Computed values

r2SCAN+rVV10 gives the (112) surface of Hf2GaSb3 (space group P-4m2) a work function of 4.53 eV. r2SCAN+rVV10 gives the (10-10) surface of Tl (space group P63/mmc) a work function of 3.69 eV. Measurements on Tl (P63/mmc) find a work function of 3.84 eV (contact potential difference). DFT-r2SCAN predicts that the (210) surface plane of Nb$_3$Ga$_2$ (space group P4/mbm, No. 127) has a work function of 4.22 eV. DFT-r2SCAN gives the (103) surface plane of Nb$_2$W$_3$Mo$_4$ (space group I4/mmm, No. 139) a work function of 3.98 eV. DFT-r2SCAN gives the (100) surface of Mn5Al (space group Cmmm) a work function of 4.34 eV. DFT-r2SCAN predicts that the (20-21) surface plane of CaAg$_2$Al$_3$ (space group P6/mmm, No. 191) has a work function of 3.94 eV. DFT-r2SCAN gives the (101) surface plane of LiSr$_2$Ga$_7$ (space group C222, No. 21) a work function of 3.67 eV. DFT-r2SCAN predicts that the (100) surface plane of Pd$_{13}$Ga$_5$ (space group C2/m, No. 12) has a work function of 4.68 eV. DFT-r2SCAN predicts that the (151) surface of Fe2Ni (space group Cmcm) has a work function of 4.47 eV. DFT-r2SCAN predicts that the (10-10) surface plane of Ti$_6$O$_2$N (space group P-31m, No. 162) has a work function of 3.23 eV. DFT-PBEsol predicts that the (0001) surface plane of CaHf$_3$N$_4$ (space group P6$_3$/mmc, No. 194) has a work function of 3.13 eV. DFT-r2SCAN predicts that the (131) surface plane of DyNiSi$_2$ (space group Cmcm, No. 63) (spin polarisation off) has a work function of 4.08 eV. RPBE gives the (01-18) surface plane of CdSn$_2$As$_2$ (space group R-3m, No. 166) a work function of 4.11 eV. DFT-r2SCAN gives the (210) surface plane of A15 Mo$_3$Al a work function of 4.41 eV. DFT-r2SCAN predicts that the (100) surface of Ta2MoBe2 (space group P4/mbm) has a work function of 4.33 eV. DFT-r2SCAN predicts that the (100) surface plane of CoGa$_2$ (space group P4/mmm, No. 123) has a work function of 4.40 eV. DFT-r2SCAN predicts that the (013) surface plane of Gd$_2$PdAl$_3$ (space group P2$_1$/m, No. 11) has a work function of 3.79 eV. DFT-r2SCAN gives the (013) surface plane of Pd$_2$Tl (space group Pnma, No. 62) a work function of 4.48 eV. DFT-PBEsol predicts that the (001) surface plane of trinickel boride (space group Pnma, No. 62) (spin polarisation off) has a work function of 5.15 eV. DFT-r2SCAN gives the (311) surface plane of LuScRu$_2$ (space group Fm-3m, No. 225) a work function of 3.37 eV. DFT-r2SCAN predicts that the (110) surface plane of HfAu$_2$Zn (space group Fm-3m, No. 225) has a work function of 4.36 eV. r2SCAN+rVV10 predicts that the (01-18) surface plane of La$_4$Bi$_3$Te (space group R-3m, No. 166) has a work function of 3.32 eV. DFT-r2SCAN predicts that the (105) surface plane of NbNi$_4$ (space group Imma, No. 74) (spin polarisation off) has a work function of 4.94 eV. DFT-PBEsol gives the (210) surface plane of ScPdGa (space group Pnma, No. 62) a work function of 3.89 eV. r2SCAN+rVV10 predicts that the (102) surface plane of Ag$_2$CuSbS$_4$ (space group I-42m, No. 121) has a work function of 5.67 eV. DFT-r2SCAN predicts that the (221) surface plane of LiPt$_3$ (space group Pm-3m, No. 221) has a work function of 4.71 eV. DFT-r2SCAN gives the (010) surface plane of La$_5$N$_4$F (space group Immm, No. 71) a work function of 2.20 eV. DFT-r2SCAN predicts that the (112) surface of La2Pd5Cu5 (space group Pmmm) has a work function of 3.77 eV. DFT-r2SCAN gives the (10-17) surface plane of Sc$_2$MgO (space group R-3m, No. 166) a work function of 3.19 eV. DFT-r2SCAN predicts that the (100) surface plane of Sc$_2$Zr$_3$Ge$_4$ (space group P4$_1$2$_1$2, No. 92) has a work function of 3.90 eV. DFT-PBEsol gives the (01-12) surface of YScO2 (space group R-3m) a work function of 2.51 eV. DFT-r2SCAN gives the (10-11) surface of UHf4N5 (space group R-3m) a work function of 3.48 eV.